DFT results

Task: estimate the r2SCAN on HSE06 geometries result for the La-Si pair (La_Hf–Si_Hf) in monoclinic HfO₂ (charge 0, spin 1/2, about C1 symmetry, nucleus: O with 1 O at 2.10 Å and 3 Hf at 2.11 to 2.17 Å, with the most spin) (remark: a lower, rearranged state exists; in a test radical the isotropic part was over 25% off the all-electron value).
Answer: isotropic ¹⁷O hyperfine coupling a -99.7 MHz and axial ¹⁷O hyperfine coupling b (A∥ = a + 2b) -84.1 MHz

Q: What does r2SCAN on HSE06 geometries give for the C-Hf pair (C_Si–Hf_Si) in alpha-quartz SiO₂ [P3₂21] (charge +1, spin 1/2, about C1 symmetry, nucleus: O with 1 C at 1.30 Å and 1 Si at 1.69 Å, 2.74 Å from the atom with the most spin) (remark: in a test radical the isotropic part was over 25% off the all-electron value)?
A: The isotropic ¹⁷O hyperfine coupling a is -10.9 MHz and the axial ¹⁷O hyperfine coupling b (A∥ = a + 2b) is -2.58 MHz.

Q: What does PBEsol on HSE06 geometries give for the F-Mg pair (F_O–Mg_Al) in theta-Al₂O₃ (charge +1, spin 1/2, on the O site with 3 Al at a mean 1.83 Å and the Al site with 6 O at a mean 1.93 Å, about C1 symmetry, nucleus: O with 3 Al at 1.76 to 1.89 Å, 2.95 Å from the atom with the most spin) (remark: HSE06, which gave the structure, may spread the hole too far)?
A: The isotropic ¹⁷O hyperfine coupling a is -5.07 MHz, the axial ¹⁷O hyperfine coupling b (A∥ = a + 2b) is -10.2 MHz, the quadrupole coupling eQVzz/h of ¹⁷O is 1.70 MHz and the net spin on the atom (in its Voronoi cell) is 0.064 electrons.

Q: What does r2SCAN on HSE06 geometries give for the N-Zn pair (N_O–Zn_Sn) in rutile SnO₂ [P4₂/mnm] (charge 0, spin 1/2, about C1 symmetry, nucleus: O with 3 Sn at 2.05 to 2.08 Å, 2.8 Å from the atom with the most spin) (remark: in a test radical the isotropic part was over 25% off the all-electron value)?
A: The isotropic ¹⁷O hyperfine coupling a is -10.9 MHz and the axial ¹⁷O hyperfine coupling b (A∥ = a + 2b) is -5.56 MHz.

Task: estimate the DD-PBE0 on HSE06 geometries result for the F-Li pair (F_O–Li_Ga) in beta-Ga₂O₃ (charge +2, spin 3/2, on the Ga site with 4 O at a mean 1.84 Å and the O site with 4 Ga at a mean 2.01 Å, about Cs symmetry, nucleus: O with 1 Li at 1.88 Å and 2 Ga at 2.02 Å, with the most spin) (remark: the ground state is unsure).
Answer: isotropic ¹⁷O hyperfine coupling a -16.9 MHz, axial ¹⁷O hyperfine coupling b (A∥ = a + 2b) -44.8 MHz, quadrupole coupling eQVzz/h of ¹⁷O -15.0 MHz and net spin on the atom (in its Voronoi cell) 0.929 electrons

Task: estimate the r2SCAN on HSE06 geometries result for a Sn substitutional on Hf (Sn_Hf) in zircon-type HfSiO₄ (charge -1, spin 1/2, about D2d symmetry, nucleus: O with 1 Si at 1.62 Å and 2 Hf at 2.08 to 2.32 Å, 4.59 Å from the atom with the most spin, mean of 4 alike) (remark: this charge is never the stable one; in a test radical the isotropic part was over 25% off the all-electron value).
Answer: isotropic ¹⁷O hyperfine coupling a -10.7 MHz and axial ¹⁷O hyperfine coupling b (A∥ = a + 2b) -1.39 MHz

Q: What does r2SCAN on HSE06 geometries give for an Ir substitutional on Ti (Ir_Ti) in rutile TiO₂ [P4₂/mnm] (charge 0, spin 1/2, about C2h symmetry, nucleus: O with 3 Ti at 1.95 to 1.98 Å, 4.08 Å from the atom with the most spin, mean of 4 alike) (remark: in a test radical the isotropic part was over 25% off the all-electron value)?
A: The isotropic ¹⁷O hyperfine coupling a is -0.59 MHz and the axial ¹⁷O hyperfine coupling b (A∥ = a + 2b) is -0.51 MHz.

Task: estimate the r2SCAN on HSE06 geometries result for the Al-B pair (Al_Mg–B_Mg) in MgO (charge +1, spin 1/2, about Cs symmetry, nucleus: O with 1 B at 1.53 Å and 5 Mg at 2.09 to 2.38 Å, 1.53 Å from the atom with the most spin) (remark: in a test radical the isotropic part was over 25% off the all-electron value).
Answer: isotropic ¹⁷O hyperfine coupling a -68.8 MHz and axial ¹⁷O hyperfine coupling b (A∥ = a + 2b) -5.97 MHz

Q: What does HSE06 give for the C-Hf pair (C_O–Hf_Zr) in monoclinic ZrO₂ (charge +1, spin 1/2, on the O site with 3 Zr at a mean 2.09 Å, about C1 symmetry, nucleus: O with 3 Zr at 2.05 to 2.15 Å, 2.75 Å from the atom with the most spin)?
A: The isotropic ¹⁷O hyperfine coupling a is -6.99 MHz, the axial ¹⁷O hyperfine coupling b (A∥ = a + 2b) is -3.81 MHz, the net spin on the atom (in its Voronoi cell) is 0.030 electrons, the net s spin on the atom (in its PAW sphere) is 0.001 electrons and the net p spin on the atom (in its PAW sphere) is 0.017 electrons.

Q: What does DD-PBE0 on HSE06 geometries give for the F-vacancy pair (F_O–V_O) in rutile GeO₂ [P4₂/mnm] (charge 0, spin 1/2, about C2v symmetry, nucleus: O with 3 Ge at 1.87 to 1.92 Å, 3.48 Å from the atom with the most spin, mean of 4 alike)?
A: The isotropic ¹⁷O hyperfine coupling a is -2.44 MHz, the axial ¹⁷O hyperfine coupling b (A∥ = a + 2b) is -0.22 MHz, the quadrupole coupling eQVzz/h of ¹⁷O is 7.96 MHz and the net spin on the atom (in its Voronoi cell) is 0.001 electrons.

Q: What does r2SCAN on HSE06 geometries give for Pt on Hf's site in HfZrO4 [Pc] (polar orthorhombic phase, Hf and Zr in alternate (001) planes, charge -1, spin 1/2, about C1 symmetry, nucleus: O with 1 Pt at 2.07 Å, 2 Zr at 2.18 to 2.27 Å and 1 Hf at 2.26 Å, 2.07 Å from the atom with the most spin) (remark: in a test radical the isotropic part was over 25% off the all-electron value)?
A: The isotropic ¹⁷O hyperfine coupling a is -7.94 MHz and the axial ¹⁷O hyperfine coupling b (A∥ = a + 2b) is -2.28 MHz.

Q: What does HSE06 give for Cu on Y's site in cubic Y2O3 [Ia-3] (charge +2, spin 1, on the Y site with 6 O at a mean 2.28 Å, about C1 symmetry, nucleus: O with 1 Cu at 1.89 Å and 3 Y at 2.35 to 2.77 Å, 3.0 Å from the atom with the most spin) (remark: a lower, rearranged state exists)?
A: The isotropic ¹⁷O hyperfine coupling a is -2.50 MHz, the axial ¹⁷O hyperfine coupling b (A∥ = a + 2b) is -3.27 MHz, the quadrupole coupling eQVzz/h of ¹⁷O is -8.02 MHz, the field-gradient asymmetry η is 0.18, the net spin on the atom (in its Voronoi cell) is 0.036 electrons and the net s spin on the atom (in its PAW sphere) is 0.001 electrons.

Q: What does HSE06 give for the B-N pair (B_Si–N_O) in sinoite (Si₂N₂O) (charge -1, spin 1/2, about C1 symmetry, nucleus: O with 2 Si at 1.61 to 1.63 Å, 5.01 Å from the atom with the most spin)?
A: The isotropic ¹⁷O hyperfine coupling a is -2.97 MHz, the axial ¹⁷O hyperfine coupling b (A∥ = a + 2b) is -0.40 MHz, the quadrupole coupling eQVzz/h of ¹⁷O is -5.36 MHz, the field-gradient asymmetry η is 0.11, the net spin on the atom (in its Voronoi cell) is 0.002 electrons and the net p spin on the atom (in its PAW sphere) is 0.002 electrons.

Q: What does PBEsol on HSE06 geometries give for the Li-Mg pair (Li_Zn–Mg_Zn) in ZnO (charge 0, spin 1/2, about Cs symmetry, nucleus: O with 3 Zn at 2.01 to 2.02 Å, with the most spin) (remark: another electronic state than HSE06's)?
A: The isotropic ¹⁷O hyperfine coupling a is -10.4 MHz, the axial ¹⁷O hyperfine coupling b (A∥ = a + 2b) is -35.6 MHz, the quadrupole coupling eQVzz/h of ¹⁷O is -1.08 MHz and the net spin on the atom (in its Voronoi cell) is 0.247 electrons.

Q: What does HSE06 give for the S-O pair (S_C–Oᵢ) in 4H-SiC [P6₃mc] (4H polytype, charge +1, spin 1/2, on the quasi-cubic site of C, about C1 symmetry, nucleus: O with 3 Si at 1.67 to 1.78 Å, part of the defect, 2.1 Å from the atom with the most spin) (remark: this charge is never the stable one)?
A: The isotropic ¹⁷O hyperfine coupling a is -88.8 MHz, the axial ¹⁷O hyperfine coupling b (A∥ = a + 2b) is -20.0 MHz, the quadrupole coupling eQVzz/h of ¹⁷O is 4.73 MHz, the field-gradient asymmetry η is 0.54, the net spin on the atom (in its Voronoi cell) is 0.118 electrons and the net s spin on the atom (in its PAW sphere) is 0.010 electrons.